First-principles data

r²SCAN gives tetragonal Ti₈Ni₃Ag intermetallic (P4/mmm) a crystal density of 6.104 g/cm3, an average nearest-neighbor distance ⟨dNN⟩ of 2.657 angstrom, an a-axis length of 2.983 angstrom, a c lattice constant of 20.38 angstrom and an average Ni-site bond length (8 nearest neighbors) of 2.602 angstrom. r²SCAN gives MoNi2Cu (I4/mmm) a crystal density of 9.642 g/cm3, an average nearest-neighbor distance ⟨dNN⟩ of 2.543 angstrom, an a-axis length of 3.693 angstrom, a c lattice constant of 6.991 angstrom and an average Ni-site bond length (12 nearest neighbors) of 2.566 angstrom. GGA-PBEsol gives cubic La₃Cu₄Ge₄ (lanthanum copper germanide) (I4̄3m) a crystal density of 7.408 g/cm3, an average nearest-neighbor distance ⟨dNN⟩ of 2.580 angstrom, an a-axis length of 7.554 angstrom and an average Ge-site bond length (4 nearest neighbors) of 2.470 angstrom. HSE06 predicts that cubic BaZrF₆ (barium zirconium fluoride) (Fm3̄m) (-2.25% biaxial strain parallel to (110)) has a crystal density of 2.977 g/cm3, an average nearest-neighbor distance ⟨dNN⟩ of 2.069 angstrom, a shortest Ba nearest-neighbour distance of 2.505 angstrom, a maximum first-shell Ba–neighbour separation r_max of 2.596 angstrom and an out-of-plane strain normal to (110) of 2.236 %. HSE06 predicts that tetragonal CaB₂Te₄ (I4/m) has a crystal density of 4.780 g/cm3, an average nearest-neighbor distance ⟨dNN⟩ of 2.403 angstrom, an a-axis length of 8.096 angstrom, a c lattice constant of 6.064 angstrom and an average Te-site bond length (2 nearest neighbors) of 2.273 angstrom. GGA-PBEsol predicts that tetragonal NiHg₈ intermetallic (I4/mmm) has a crystal density of 14.67 g/cm3, an average nearest-neighbor distance ⟨dNN⟩ of 2.968 angstrom, an a-axis length of 9.620 angstrom, a c lattice constant of 4.068 angstrom and an average Hg-site bond length (12 nearest neighbors) of 3.114 angstrom. HSE06 gives rhombohedral Pb₅HgSSe₅ (R3) a crystal density of 6.675 g/cm3, an average nearest-neighbor distance ⟨dNN⟩ of 2.784 angstrom, an a-axis length of 8.724 angstrom, a c lattice constant of 18.84 angstrom and an average Pb-site bond length (4 nearest neighbors) of 2.963 angstrom. r²SCAN gives monoclinic K₂LiAgPbO₄ (Cm) a crystal density of 5.513 g/cm3, an average nearest-neighbor distance ⟨dNN⟩ of 2.198 angstrom, an a-axis length of 13.52 angstrom, a lattice constant b of 3.389 angstrom, a c lattice constant of 6.713 angstrom and an interaxial angle β in the conventional cell of 114.6 deg. HSE06 predicts that monoclinic Ca₂SiSe₄ (P2₁/m) has a crystal density of 3.910 g/cm3, an average nearest-neighbor distance ⟨dNN⟩ of 2.461 angstrom, an a-axis length of 6.771 angstrom, a lattice constant b of 6.946 angstrom, a c lattice constant of 8.024 angstrom and an interaxial angle β in the conventional cell of 107.3 deg. rev-vdW-DF2 predicts that Re3S3Se2Te (P3m1) has a crystal density of 8.886 g/cm3, an average nearest-neighbor distance ⟨dNN⟩ of 2.484 angstrom, an a-axis length of 3.246 angstrom, a c lattice constant of 19.25 angstrom and an average Re-site bond length (6 nearest neighbors) of 2.511 angstrom. r²SCAN gives Pb2CuWO6 (C2/m) a crystal density of 9.845 g/cm3, an average nearest-neighbor distance ⟨dNN⟩ of 2.056 angstrom, an a-axis length of 9.518 angstrom, a lattice constant b of 5.739 angstrom, a c lattice constant of 5.878 angstrom and an interaxial angle β in the conventional cell of 127.2 deg. GGA-PBEsol gives orthorhombic ordered MnPd₂Si₀.₅Ge₀.₅ (Amm2) (AFM, alternating (100) planes) a crystal density of 9.173 g/cm3 and an average nearest-neighbor distance ⟨dNN⟩ of 2.495 angstrom. r²SCAN gives Au5BiO5 (C2/m) a crystal density of 12.24 g/cm3, an average nearest-neighbor distance ⟨dNN⟩ of 2.177 angstrom, an a-axis length of 10.54 angstrom, a lattice constant b of 4.400 angstrom, a c lattice constant of 7.495 angstrom and an interaxial angle β in the conventional cell of 96.19 deg. r²SCAN gives hexagonal Hf₆AlGaP (hafnium aluminum gallium phosphide) (P6̄) a crystal density of 11.47 g/cm3, an average nearest-neighbor distance ⟨dNN⟩ of 2.757 angstrom, an a-axis length of 7.483 angstrom, a c lattice constant of 3.579 angstrom and an average first-shell bond length around the Hf site of 3.045 angstrom. GGA-PBEsol gives tetragonal Sc₂Ir₁₁AuIn₂ intermetallic (I4/mmm) a crystal density of 17.96 g/cm3, an average nearest-neighbor distance ⟨dNN⟩ of 2.769 angstrom, an a-axis length of 5.551 angstrom, a c lattice constant of 15.79 angstrom and an average Ir-site bond length (12 nearest neighbors) of 2.781 angstrom. r²SCAN gives orthorhombic Hf₅C₄As (Immm) a crystal density of 12.11 g/cm3, an average nearest-neighbor distance ⟨dNN⟩ of 2.312 angstrom, an a-axis length of 3.347 angstrom, a lattice constant b of 4.877 angstrom, a c lattice constant of 17.06 angstrom and an average As-site bond length (6 nearest neighbors) of 2.554 angstrom.